crystal & system & functional & remark & net adsorbate charge (Bader partitioning of the electron density) [e] & work function change upon adsorption, ΔΦ [eV] & ω$_{max}$ of the adsorbate (harmonic) [cm^-1] \\
\hline
CH$_2$CCHC adsorbed on Ir(111) already carrying 3.9 C adatoms per square nanometre & 1.03 nm² of surface per periodic cell & rev-vdW-DF2 & the search may have missed a lower arrangement of the layer & -0.47 & -0.63 & 3052 \\